{"formula": "amorphous form of InGaZnO₄", "case": "O atom (bonded to 1 In, 1 Ga and 1 Zn; 2.76 Å from the defect) at an O vacancy holding two H (charge 0; as two H on metals; the missing O was bonded to 2 In and 1 Ga; nearest metals In at 2.0 Å, Ga at 2.0 Å, In at 2.9 Å, Ga at 3.6 Å and Ga at 3.9 Å)", "xc": "r2SCAN meta-GGA", "remark": "not checked against measurements; a learned potential made the glass; includes a lasting rearrangement of the glass; with the core hole its sign may differ", "ΔEB(O 1s, initial state) with respect to the pristine-film O average [eV]": -0.41, "initial-state O 1s core-level binding energy shift relative to the same atom in the defect-free structure [eV]": 0.13}